Simulation summary

PET-OMat-S (machine-learned potential) run on LuScMn2O6 in P-3m1 finished: lowest optical phonon at the zone centre (negative if imaginary) = -37.74 cm⁻¹
GGA-PBE run on WGe2 in I4/mmm, +1% (100) biaxial strain finished: lowest optical phonon at the zone centre (negative if imaginary) = 158.7 cm⁻¹
MACE-MPA-0 (machine-learned potential) run on SrGeO3 in R32, at 20 GPa finished: lowest optical phonon at the zone centre (negative if imaginary) = -67.59 cm⁻¹
GGA-PBEsol run on MgAg2 in Cmcm finished: lowest optical phonon at the zone centre (negative if imaginary) = 64.02 cm⁻¹
PET-OMAD-S+D3(BJ) (machine-learned potential) run on In2Ga5P7 in R3m finished: lowest optical phonon at the zone centre (negative if imaginary) = 33.90 cm⁻¹
PET-MAD-S 1.6+D3(BJ) (machine-learned potential) run on HgBe2SeTe2 in Imm2 finished: lowest optical phonon at the zone centre (negative if imaginary) = 36.17 cm⁻¹
MACE-MPA-0 (machine-learned potential) run on Sn2HfRuO6 in P4/mmm finished: lowest optical phonon at the zone centre (negative if imaginary) = -140.3 cm⁻¹
PET-OMat-S (machine-learned potential) run on ordered MgS0.5Te0.5 in P3m1 finished: lowest optical phonon at the zone centre (negative if imaginary) = 59.42 cm⁻¹